compound & case & method & remark & R(H-Cl) in the transition-state geometry, new bond [Å] & R(Ti-O) in the transition-state geometry, new bond [Å] & R(O-H) in the transition-state geometry, bond broken [Å] & R(Ti-Cl) in the transition-state geometry, bond broken [Å] & lower bound on the magnitude of the imaginary frequency at the transition state [cm⁻¹] \\
\hline
α-cristobalite SiO2(101) with single silanols (one OH per surface Si) at 4.9 per nm² & reaction Hf-O-H* + TiCl4 → Hf-O-TiCl3* + HCl (next cycle's ligand exchange; following O-H* + HfCl4 → O-HfCl3* + HCl and then O-HfCl3* + H2O → O-HfCl2(OH)* + HCl and then O-HfCl2(OH)* + H2O → O-HfCl(OH)2* + HCl and then O-HfCl(OH)2* + H2O → O-Hf(OH)3* + HCl; the grafted Hf is bonded to one O and one OH of the surface), 1.63 nm² supercell & r2SCAN+rVV10 & other bonds change too & 1.38 & 1.88 & 1.52 & 2.64 & 334 \\